At the DFT-PBEsol level, MgPbSSe (C2/m) shows an E_form of -0.9 eV atom⁻¹. At the DFT (LDA) level, BNbO4 (#216) (remark: doubtful: it includes the strain energy of another functional's geometry) shows an E_form of -2.7 eV atom⁻¹. According to DFT-HSE06, Cu2NiCo (#123) has an E_form of 0.0 eV atom⁻¹. At the DFT-HSE06 level, Sr2AlAu (#38) (remark: doubtful: it includes the strain energy of another functional's geometry) shows an E_form of -0.5 eV atom⁻¹. According to mBEEF, Au3VS2Te2 (#35) has an E_form of -0.3 eV atom⁻¹. According to OFR2, Cu3In (#221) has an E_form of 0.0 eV atom⁻¹. According to DFT-PBEsol, Ni2AuSi (#123) has an E_form of -0.2 eV atom⁻¹. According to LAK, Ag3NbSe4 (#215) (remark: doubtful: it includes the strain energy of another functional's geometry) has an E_form of -0.5 eV atom⁻¹. At the rSCAN level, RbBeSb (#187) (remark: doubtful: it includes the strain energy of another functional's geometry) shows an E_form of -0.3 eV atom⁻¹. According to DFT-r2SCAN, CoSc3N (#221) has an E_form of -0.9 eV atom⁻¹. At the PET-MAD-S 1.6 (machine-learned potential) level, Hf3N (R-3c) shows an E_form of -1.1 eV atom⁻¹. At the r2SCAN+rVV10 level, ScCo4Zn (#216) shows an E_form of -0.2 eV atom⁻¹. According to r2SCAN+SOC, Hf2Mo (I4/mmm) has an E_form of 0.0 eV atom⁻¹. According to DFT-PBEsol, SrCaPd2Zn (#44) has an E_form of -0.6 eV atom⁻¹. According to r2SCAN+SOC, Ta2MoSi2 (P4/mbm) has an E_form of -0.5 eV atom⁻¹. At the DFT (LDA) level, K2CaZn2Te4 (#12) shows an E_form of -0.9 eV atom⁻¹. According to DFT (LDA), Cu2HgI4 (#111) has an E_form of -0.5 eV atom⁻¹. At the DFT-r2SCAN level, Sc4TiO8 (C2/m) shows an E_form of -3.6 eV atom⁻¹. According to DFT-PBEsol, La2O3 (#60) has an E_form of -3.4 eV atom⁻¹. In experiments on La2O3 (A-type, P-3m1), the formation enthalpy is -1794 kJ/mol. At the optB88-vdW level, ZrIrCu (#63) (remark: doubtful: it includes the strain energy of another functional's geometry) shows an E_form of -0.6 eV atom⁻¹. At the SevenNet-0 (machine-learned potential) level, Ce6IrO12 (#148) shows an E_form of -3.1 eV atom⁻¹. According to DFT-PBEsol, ordered Mg0.875Hg0.125O (#47) has an E_form of -2.4 eV atom⁻¹. At the PET-MAD-S 1.6 (machine-learned potential) level, LaCu4Pd (#216) shows an E_form of -0.3 eV atom⁻¹. According to DFT-r2SCAN, ordered Sn0.5Ge0.5Pb3 (#156) has an E_form of 0.2 eV atom⁻¹.